Computed values

Q: What does r2SCAN molecular dynamics give for one impact of a neutral 5 eV Cl atom on bare Mo(110) (incident along the normal, aimed at a point 0.1 Å from the highest Mo atom, on a line that passes 0.10 Å from Mo at the top and 1.47 Å from Mo 2.1 Å below the top, slab at 0 K) (remark: not checked against measurements; one trajectory, not a mean)?
A: The lateral kinetic energy of the reflected Cl (as it comes clear) is 0.15 eV.